Simulation summary

When Nb/Cu(100), single adatom at a close-packed step is calculated with transition-state theory on r²SCAN+rVV10 (remark: this method missed its lab check on barriers; the adatom is metastable, as it's lower once it enters or rearranges the surface; functionals disagree on its spin), the intralayer hop rate per path on the terrace, 25 °C is 2900 s⁻¹, the intralayer hop rate per path on the terrace, 100 °C is 190000 s⁻¹, the intralayer hop rate per path on the terrace, 250 °C is 2.2e+07 s⁻¹ and the intralayer hop rate per path on the terrace, 400 °C is 3e+08 s⁻¹.